When a neutral vacancy on the Ga sublattice (V_{Ga}) (site 3 of 3) in Ga5AlSb6 [P2] (24-atom cell) is calculated with r2SCAN, the mean outward relaxation of the nearest neighbours around the defect is -0.208 angstrom and the largest displacement magnitude among host-lattice atoms is 0.226 angstrom.
We ran r2SCAN on a neutral vacancy on the Na sublattice (V_{Na}) (site 3 of 3) in Na14Mn2O9 [P-3] (25-atom cell) (remark: doubtful: the result may have an error that comes from the set-up or the analysis) and found that its mean outward relaxation of the nearest neighbours around the defect is -0.061 angstrom.
We ran PBEsol on a neutral Al antisite on the Cd site (Al_{Cd}) in Ti4CdAlC2 [P-6m2] (32-atom cell) and found that its mean outward relaxation of the nearest neighbours around the defect is -0.016 angstrom and its largest displacement magnitude among host-lattice atoms is 0.035 angstrom.
When a neutral vacancy on the N sublattice (V_{N}) (next to 3 Nb and 3 Ti) in Ti2NbMoN4 [P-3m1] (32-atom cell) is calculated with r2SCAN, the mean outward relaxation of the nearest neighbours around the defect is 0.067 angstrom and the largest displacement magnitude among host-lattice atoms is 0.130 angstrom.
We ran PBE on a neutral P antisite on the As site (P_{As}) (site 2 of 4) in ordered AlP0.25As0.75 [Cm] (32-atom cell) and found that its mean outward relaxation of the nearest neighbours around the defect is -0.064 angstrom and its largest displacement magnitude among host-lattice atoms is 0.071 angstrom.
When the neutral vacancy (V_{Te}) in trigonal tellurium [P3_121] (27-atom cell) is calculated with PBE+D3(BJ), the mean outward relaxation of the nearest neighbours around the defect is -0.220 angstrom and the largest displacement magnitude among host-lattice atoms is 0.230 angstrom.
We ran PBEsol on a neutral N vacancy (next to 6 W) in W2MoN3 [P-6m2] (24-atom cell) and found that its mean outward relaxation of the nearest neighbours around the defect is -0.025 angstrom and its largest displacement magnitude among host-lattice atoms is 0.036 angstrom.
When a neutral vacancy on the Se sublattice (V_{Se}) in 2H-tungsten diselenide (under +0.8% of biaxial strain in the (0001) plane, 24-atom cell) is calculated with PBE+D3(BJ), the mean outward relaxation of the nearest neighbours around the defect is -0.077 angstrom and the largest displacement magnitude among host-lattice atoms is 0.094 angstrom.
When a neutral vacancy on the Br sublattice (V_{Br}) in α-beryllium bromide (30-atom cell) is calculated with PBE+D3(BJ), the mean outward relaxation of the nearest neighbours around the defect is 0.010 angstrom and the largest displacement magnitude among host-lattice atoms is 0.342 angstrom.
We ran PBEsol on a neutral Sc antisite on the In site (Sc_{In}) in ScInAl2N4 [I-4] (32-atom cell) and found that its mean outward relaxation of the nearest neighbours around the defect is -0.065 angstrom and its largest displacement magnitude among host-lattice atoms is 0.065 angstrom.
We ran PBE on a neutral Ba vacancy in cubic BaCl2 [Fm-3m] (24-atom cell) and found that its mean outward relaxation of the nearest neighbours around the defect is 0.091 angstrom and its largest displacement magnitude among host-lattice atoms is 0.091 angstrom.
When a neutral vacancy on the Cu sublattice (V_{Cu}) in CuAl6 [C2/m] (35-atom cell) is calculated with PBEsol, the mean outward relaxation of the nearest neighbours around the defect is -0.012 angstrom and the largest displacement magnitude among host-lattice atoms is 0.057 angstrom.